fluorine incorporated in place of oxygen in the amorphous InGaZnO4 network, charge +1, as a fluoride ion, with F bonded to Zn at 2.03 Å, Zn at 2.11 Å, In at 2.16 Å / r2SCAN meta-GGA (remark: a learned potential made the glass) / maximum harmonic wavenumber ν̃_max of the defect atoms, host held fixed 366 cm-1 / atoms-in-molecules (AIM) charge on that fluorine atom -0.79 e
dissociative attachment of a free electron to an isolated ZrBr molecule producing Zr and Br⁻ / CCSD(T)//ωB97X-D3(BJ) (remark: not checked against measurements; a ground state's spin is unsure; an atom's spin-orbit lowering may be too small) / thermodynamic threshold energy at 0 K 0.56 eV
gas-phase reaction IrH(CO)4 → Ir(CO)4 + H / CCSD(T)//PBE0-D3(BJ) (remark: not checked against measurements) / enthalpy of reaction at 298 K 312.3 kJ mol⁻¹
elementary step SiH3F* + * → SiH2F* + H* on Ir(211) / harmonic transition-state theory on optB88-vdW//rev-vdW-DF2 (remark: the same calculation in rev-vdW-DF2 missed its lab check on barriers; a pose with a barely broken bond is lower; it probably has a faster way to split; no saddle was found on the path) / common logarithm of the rate constant of the back reaction in s⁻¹ per site, at 300 °C and unit coverages -1.4
D022 TaNi3 in I4/mmm, r2SCAN structure / HSE06 + Boltzmann transport with a constant relaxation time (remark: the same calculation in r2SCAN missed its lab check on Hall coefficients for a constant mean free path) / ordinary Hall coefficient R0 at 295 K in a weak field parallel to a (negative for electron-like carriers) 1.35 ×10⁻¹⁰ m³/C / ordinary Hall coefficient R0 in the low-field limit (T = 295 K, H ∥ c, negative for electrons) 2.19 ×10⁻¹⁰ m³/C / low-field ordinary Hall constant at 295 K, averaged over field directions (positive if hole-like) 1.63 ×10⁻¹⁰ m³/C
a-InGaZnO (In:Ga:Zn = 10:1:1), O atom (bonded to 3 In and 1 Zn; 3.47 Å from the defect) at an O vacancy (charge 0; the missing O was bonded to 3 In; nearest metals In at 1.8 Å, In at 1.8 Å, In at 3.0 Å, In at 3.2 Å and In at 3.5 Å) / HSE06 on r2SCAN geometries (remark: such values missed their lab check; a learned potential made the glass) / ¹⁷O C_Q 3.31 MHz
clean anatase TiO2(101), reaction Ti(OCH3)2* + CH3OH(g) → Ti(OCH3)3* + H* (on O) at a top Ti atom (originally bonded to 5 O), 1.55 nm² supercell / ωB97M-V//r2SCAN+rVV10 (remark: not checked against measurements; a state may be metastable; the last uptake includes an O atom's return to its site) / reaction energy ΔE for taking up the ligand -0.53 eV
amorphous Si3N4 surface with 4.3 NH2 nm⁻² and 4.3 NH nm⁻², reaction [C2H2N3]* + Ru(tmm)(CO)3 → [C2H2N3]Ru(tmm)(CO)2* + CO (Ru(tmm)(CO)3 = tricarbonyl(trimethylenemethane)ruthenium) at a full inhibitor layer of 1,2,4-triazole (bound by triazole + NH2* → C2H2N3* + NH3; 3.4 per nm²), less one molecule per cell,, surface cell area 1.16 nm² / ωB97M-V//r2SCAN+rVV10 (remark: not checked against measurements; from a constrained structure, not a true saddle; its edge-sharing tetrahedra may be unusually reactive; one patch of a glass that a learned potential made; the slab has a lower form) / transition-state level, with the zero of energy at the separated reactants 0.21 eV / Ea from the adsorbed state 1.07 eV
Si(100)-(2×1), with one H on each dimer atom, reaction Si-H* + Mo(NMe2)4 → Si-Mo(NMe2)3* + HNMe2 (Mo(NMe2)4 = tetrakis(dimethylamido)molybdenum), 1.18 nm² cell, gas at 10 Pa / transition-state theory on optB88-vdW//r2SCAN+rVV10 (remark: r2SCAN+rVV10 missed its lab check on sticking probabilities; a higher saddle may lie on the way; an electron probably moves on adsorption) / log10(net TOF / s⁻¹) at 150 °C, without competing reactions 0.0 / log10(net TOF / s⁻¹) at 250 °C, without competing reactions -0.2 / log10(net TOF / s⁻¹) at 350 °C, without competing reactions -0.4 / log10(net TOF / s⁻¹) at 450 °C, without competing reactions -0.4
gas-phase reaction MoBr5 + NH3 → MoBr4(NH2) + HBr / transition-state theory on CCSD(T)//PBE0-D3(BJ) (remark: not checked against measurements; the barrier from the reactants' complex may be much higher) / log10 of the pseudo-first-order rate coefficient (s⁻¹) at 200 °C under 100 Pa of the co-reactant -2.5 / log10 of the pseudo-first-order rate coefficient (s⁻¹) at 300 °C under 100 Pa of the co-reactant -1.8 / log10 of the pseudo-first-order rate coefficient (s⁻¹) at 400 °C under 100 Pa of the co-reactant -1.2
Rh_2 cluster on the clean α-Al2O3(0001) surface, lowest-energy flat-lying configuration / r2SCAN+rVV10 (remark: the flat form isn't level) / minimum intra-cluster Rh-Rh bond length 2.34 Å / distance to the nearest surface O atom 2.23 Å / qB(cluster) -0.09 e / net spin magnetisation of the cluster by Hirshfeld partitioning 3.8 Bohr magnetons / cluster–support adhesion energy, E_adh (gas-phase cluster fixed in the adsorbed geometry as reference, positive for binding) 3.24 eV
germanium in P63/mmc, No. 194, S_Ge at the (0001) I3 (T2) stacking fault, charge q = 0, vs. the same site in the bulk crystal / PBEsol on rescaled r2SCAN geometries (VASP) (remark: not checked against measurements; a lower structure may be missing) / site energy ΔE in a hexagonal (ABA) stacking environment, 1.2 Å from the central plane of the planar defect 0.103 eV / site energy ΔE in a cubic (ABC) stacking environment, 2.1 Å from the central plane of the planar defect 0.047 eV
Re3B (rhenium boride) in Cmcm, No. 63 / TASK (remark: not checked against measurements; the lattice has imaginary phonons at 295 K in one or more functionals) / a-axis ρ₀λ figure of merit in the constant-mean-free-path approximation 7.28 ×10⁻¹⁶ Ω m² / b-axis ρ₀λ figure of merit in the constant-mean-free-path approximation 16.1 ×10⁻¹⁶ Ω m² / product of bulk resistivity and electron mean free path for current along c, with constant mean free path 8.32 ×10⁻¹⁶ Ω m² / orientation-averaged ρ₀λ figure of merit in the constant-mean-free-path approximation 9.38 ×10⁻¹⁶ Ω m²
the gas-phase dissociative electron attachment e⁻ + TeCl(NMe2) → TeCl⁻ + NMe2 / B2GP-PLYP-D3(BJ)//ωB97X-D3(BJ) (remark: not checked against measurements) / thermodynamic threshold energy at 0 K -0.26 eV
m-hafnium oxide, C incorporated on the O sublattice next to H in an interstitial position, charge 0, spin 1/2, on the O site with 3 Hf at a mean 2.08 Å, about C1 symmetry, nucleus: Hf with 6 O at 2.08 to 2.21 Å, 1 C at 2.18 Å and 1 H at 2.24 Å, 2.18 Å from the atom with the most spin / DD-PBE0 on HSE06 geometries (remark: this charge is never the stable one; the isotropic part lacks core polarization) / A_iso(¹⁷⁷Hf) 24.3 MHz / axial hyperfine constant b of hafnium-177 with A∥ = a + 2b 3.56 MHz
clean (001) surface of C54-phase TiSi2 compared with an amorphous SiO2 surface bearing 4.1 OH/nm², initial uptake of tricarbonyl(trimethylenemethane)ruthenium after the inhibitor 3-hexyne (100 Pa; a full layer wherever it stays), precursor partial pressure 10 Pa / transition-state theory on r2SCAN+rVV10 (no better than guessing on published processes) (remark: this method missed its lab check on sticking probabilities; first steps on ideal surfaces, not a film's selectivity; one patch of a glass that a learned potential made; the limits are for a further step that takes 1 s or no time; the reference surface relaxed to a lower form; the slab has a lower form; this approach missed its lab check on selectivity; uptake on TiSi2(001) is rough) / lower limit of log10(uptake rate on TiSi2(001) / uptake rate on SiO2) at 150 °C -14.4 / lower limit of log10(uptake rate on TiSi2(001) / uptake rate on SiO2) at 250 °C -14.3 / lower limit of log10(uptake rate on TiSi2(001) / uptake rate on SiO2) at 350 °C -14.2 / upper end of the estimated range of log10 of the TiSi2(001)-to-SiO2 uptake rate ratio at 150 °C -11.4 / upper end of the estimated range of log10 of the TiSi2(001)-to-SiO2 uptake rate ratio at 250 °C -7.8 / upper end of the estimated range of log10 of the TiSi2(001)-to-SiO2 uptake rate ratio at 350 °C -4.6